underdense amorphous InGaZnO4 of density 4.75 g/cm³, O atom (neighbours Zn at 1.90 Å (which has 4 O), Zn at 1.95 Å (4 O), In at 2.08 Å (5 O), Zn at 2.15 Å (3 O); 3.63 Å from the defect) at an O vacancy holding one H (charge +1; as H on metal; the missing O was bonded to 2 In and 1 Ga; nearest metals Ga at 1.9 Å, In at 2.4 Å, In at 2.9 Å, Zn at 3.3 Å and Zn at 4.0 Å) by LAK ΔSCF on r²SCAN geometries (remark: not checked against measurements; a learned potential made the glass; without the cell's charged background, about 0.2 eV higher per unit of positive charge) → O 1s XPS binding energy shift vs. the mean over O atoms in the defect-free film -0.23 eV